DFT results

| Crystal | Space group | Case | Theory | Remark | E_surf [J/m²] |
|---|---|---|---|---|---|
| V7Pt | I4/mmm | (100) surface, 8.4 Å film | MACE-MPA-0 (machine-learned potential) | - | 2.33 |
| SrHfB2C2 | P-3m1, #164 | (11-20) facet, 7.4 Å film | r²SCAN | - | 1.02 |
| BaZnTiSe4 | P4/nbm, #125 | (101) facet, 9.6 Å film | mBEEF | doubtful: it includes the strain energy of another functional's geometry | 0.41 |
| Nb5S2 | I4/mmm, #139 | (110) facet, 11.8 Å film | SCAN+rVV10 | doubtful: it includes the strain energy of another functional's geometry | 1.78 |
| NaCd4P3 | R-3m, #166 | (11-20) facet, 8.6 Å film | PET-OMat-S (machine-learned potential) | - | 0.45 |
| Ag2Al | C2/c | (001) surface, 11.5 Å film | PET-OMAD-S (machine-learned potential) | - | 0.93 |
| Y2RuNi | Fm-3m, #225 | (110) facet, 9.5 Å film | vdW-DF3-opt2 | doubtful: it includes the strain energy of another functional's geometry | 1.54 |
| CrIrGa2 | Fm-3m, #225 | (110) facet, 10.7 Å film | HSE06 | doubtful: it includes the strain energy of another functional's geometry | 1.05 |
| TiFeCoSn | F-43m | (110) surface, 6.3 Å film | r2SCAN+rVV10 | doubtful | 1.97 |
| ZrRh3Ge2 | P63/mmc | (10-10) surface, 3.7 Å film | HSE06 | doubtful: it includes the strain energy of another functional's geometry | 2.01 |
| MoNi2 | P6/mmm, #191 | (10-10) facet, 10.5 Å film | r2SCAN+rVV10 | - | 3.25 |
| ZrZn3 | P63/mmc, #194 | (0001) facet, 4.3 Å film | HSE06 | doubtful: it includes the strain energy of another functional's geometry | 1.35 |